Calculated properties

HSE06 hybrid DFT gives Rb2ZnI4 (space group P2_1/m) a high-frequency relative permittivity of 3.19, an index of refraction (n) of 1.79, a Δn of 0.022, a below-bandgap Fresnel reflectance of 0.080 and an electronic dipole polarizability of 29.7 Å³ per formula unit.

r2SCAN+rVV10 gives PdSe6Br2 (space group P-1) a calculated band gap of 0.94 eV.

r2SCAN meta-GGA predicts that γ-CuBr (space group F-43m) has an elastic modulus c11 of 58.1 GPa, an elastic modulus c12 of 45.7 GPa and an elastic modulus c44 of 16.9 GPa. In the lab, it shows a C11 of 43.5 GPa, a C12 of 34.9 GPa and a C44 of 14.7 GPa.

r2SCAN meta-GGA predicts that Dy4Sb3 (space group I-43d) has a total e–ph coupling constant of 0.57, a percentage of the electron-phonon coupling constant λ from the three lowest branches of 14 %, a superconducting transition temperature neglecting 4f magnetic moments of 1.4 K, a superconducting critical temperature Tc in anisotropic theory with 4f magnetism ignored of 1.5 K, a McMillan superconducting critical temperature in the absence of 4f moments of 1.5 K and an Allen-Dynes superconducting critical temperature in the absence of 4f moments of 1.5 K.

r2SCAN meta-GGA predicts that Cs2TiOF4 (space group Cmcm) has a √⟨u²⟩ per Cartesian component for Cs at 298 K of 0.149 Å, a √⟨u²⟩ per Cartesian component for Ti at 298 K of 0.124 Å, a √⟨u²⟩ per Cartesian component for O at 298 K of 0.187 Å and a √⟨u²⟩ per Cartesian component for F at 298 K of 0.201 Å.

r2SCAN meta-GGA gives Mg2Te2O7 (space group Cm) (for T = 300 K) a phonon frequency at 50% of cumulative κ_lat (grain size 100 nm) of 70 cm⁻¹ and a phonon frequency at 90% of cumulative κ_lat (grain size 100 nm) of 308 cm⁻¹.

HSE06 with spin–orbit coupling gives electrons in the conduction band of Sc2(SeO3)3 (space group P6_3/m) a maximum power factor per unit relaxation time (PF/τ) at 300 K of 5.2 ×10¹⁰ W/(m K² s), a maximum power factor per unit relaxation time (PF/τ) at 600 K of 12 ×10¹⁰ W/(m K² s) and a maximum power factor per unit relaxation time (PF/τ) at 900 K of 15 ×10¹⁰ W/(m K² s).

HSE06 with spin–orbit coupling predicts that electrons in the conduction band of alpha-LiAlH4 (space group P2_1/c) has a maximum power factor per unit relaxation time (PF/τ) at 300 K of 13 ×10¹⁰ W/(m K² s), a maximum power factor per unit relaxation time (PF/τ) at 600 K of 37 ×10¹⁰ W/(m K² s) and a maximum power factor per unit relaxation time (PF/τ) at 900 K of 62 ×10¹⁰ W/(m K² s).

HSE06 with spin–orbit coupling gives electrons in the conduction band of Ca6Ge2O (space group Fm-3m) a maximum PF/τ at 300 K with a Seebeck coefficient of at least 100 μV/K in magnitude of 5.0 ×10¹⁰ W/(m K² s) and a maximum PF/τ at 600 K with a Seebeck coefficient of at least 100 μV/K in magnitude of 12 ×10¹⁰ W/(m K² s).

HSE06 with spin–orbit coupling gives electrons in the conduction band of La3Ge3Cl2 (space group C2/m) a Seebeck coefficient at 900 K and a carrier concentration of 1e+18 cm⁻³ of -26 uV/K, a Seebeck coefficient at 900 K and a carrier concentration of 1e+19 cm⁻³ of -26 uV/K, a Seebeck coefficient at 900 K and a carrier concentration of 1e+20 cm⁻³ of -25 uV/K and a Seebeck coefficient at 900 K and a carrier concentration of 1e+21 cm⁻³ of -20 uV/K.

r2SCAN meta-GGA gives Rb2SiP4O13 (space group P-1) a frequency of the highest polar LO mode of 1339 cm⁻¹.

r2SCAN+U gives Li2VBr4 (space group Cmmm) a cV(298 K) of 0.432 J g⁻¹ K⁻¹.

r2SCAN+rVV10 and r2SCAN predicts that Al2SbAs (space group I-42d) has a max. longitudinal piezo coefficient e of 0.09 C/m2, a piezoelectric coefficient d33 maximized over crystal orientation of 0.9 pC/N, a maximum shear piezoelectric charge constant of 1.6 pC/N, an abs(dh) of 0.0 pC/N, a maximum longitudinal g coefficient of 9.0 mV m/N and a max. coupling kt² of 0.1 %.

r2SCAN meta-GGA gives NaZnHP2O7 (space group P-1) a Na a-axis RMS displacement at 298 K of 0.153 Å, a b-axis RMS displacement of Na at 298 K of 0.167 Å, an rms displacement of Na along c at 298 K of 0.122 Å, a Zn a-axis RMS displacement at 298 K of 0.086 Å, a b-axis RMS displacement of Zn at 298 K of 0.091 Å and an rms displacement of Zn along c at 298 K of 0.101 Å.

r2SCAN+rVV10 predicts that Rb2P2S6 (space group Immm) has a √⟨u²⟩ per Cartesian component for Rb at 0 K of 0.057 Å, a √⟨u²⟩ per Cartesian component for P at 0 K of 0.053 Å and a √⟨u²⟩ per Cartesian component for S at 0 K of 0.064 Å.

r2SCAN meta-GGA gives Na2BeSiO4 (space group P2_1/c) (remark: without LO-TO splitting) a maximum zone-center phonon frequency (no LO-TO splitting) of 1053 cm⁻¹.

r2SCAN meta-GGA gives BaSr2Y6O12 (space group P-6) (remark: signs depend on the cell's orientation) an electronic term of the EO tensor element r22 of 0.05 pm/V and an electronic term of the EO tensor element r11 of -0.04 pm/V.

r2SCAN with spin–orbit coupling gives electrons in the conduction band of In2MoO6 (space group P4_2/mnm) a maximum power factor per unit relaxation time (PF/τ) at 300 K of 3.9 ×10¹⁰ W/(m K² s), a maximum power factor per unit relaxation time (PF/τ) at 600 K of 11 ×10¹⁰ W/(m K² s) and a maximum power factor per unit relaxation time (PF/τ) at 900 K of 19 ×10¹⁰ W/(m K² s).

r2SCAN meta-GGA predicts that NaAgF4 (space group I4/mcm) (for T = 300 K) has a cubic-to-harmonic force ratio in percent at classical thermal displacements of 20, a percent 4-phonon contribution to τ⁻¹ of heat-carrying phonons of 17 and an off-diagonal contribution to lattice thermal conductivity in percent of 17.

r2SCAN with spin–orbit coupling gives holes in BiAuSeS (space group R3m) (remark: The undoped crystal's own electrons and holes change the coefficient by 10 μV/K or more up to 10¹⁹ per cm³ at 600 K and up to 10²⁰ at 900 K, and the second set's often at heavier doping and lower temperature too. Those values, of which some even have their sign reversed, hang on the gap, and on giving electrons and holes the same relaxation time. r2SCAN usually makes a gap too narrow. HSE06 gives these bands a gap of 0.71 eV) a Seebeck coefficient at 900 K and a carrier concentration of 1e+18 cm⁻³ of -25 uV/K, a Seebeck coefficient at 900 K and a carrier concentration of 1e+19 cm⁻³ of 79 uV/K, a Seebeck coefficient at 900 K and a carrier concentration of 1e+20 cm⁻³ of 353 uV/K and a Seebeck coefficient at 900 K and a carrier concentration of 1e+21 cm⁻³ of 193 uV/K.

r2SCAN meta-GGA gives KCuZrS3 (space group Cmcm) a Zr a-axis RMS displacement at 298 K of 0.078 Å, a b-axis RMS displacement of Zr at 298 K of 0.106 Å, an rms displacement of Zr along c at 298 K of 0.092 Å, a S a-axis RMS displacement at 298 K of 0.086 Å, a b-axis RMS displacement of S at 298 K of 0.097 Å and an rms displacement of S along c at 298 K of 0.090 Å.

r2SCAN with spin–orbit coupling predicts that Hg3BeS4 (space group I-42m) (remark: The undoped crystal's own electrons and holes change the coefficient by 10 μV/K or more up to 10¹⁸ per cm³ at 900 K, and the second set's often at heavier doping and lower temperature too. Those values hang on the gap, and on giving electrons and holes the same relaxation time. r2SCAN usually makes a gap too narrow. HSE06 gives these bands a gap of 1.38 eV) has an undoped electrical conductivity over relaxation time at 600 K of 0.0026 ×10¹⁸ per Ω m s and an undoped electrical conductivity over relaxation time at 900 K of 0.064 ×10¹⁸ per Ω m s.

r2SCAN+U predicts that CaFeSn2O6 (space group P4_2/nmc) has an average Ca vibrational frequency ωav of 205 cm⁻¹, an average Fe vibrational frequency ωav of 195 cm⁻¹, an average Sn vibrational frequency ωav of 214 cm⁻¹ and an average O vibrational frequency ωav of 429 cm⁻¹.

r2SCAN+rVV10 predicts that As2Se2S (space group C2/m) (at 300 K) has a lattice thermal conductivity along the a axis within a single 100 nm grain of 0.46 W m-1 K-1, a b-axis lattice thermal conductivity of a single 100 nm grain of 2.5 W m-1 K-1 and a κL ∥ c (within one 100 nm grain) of 0.65 W m-1 K-1.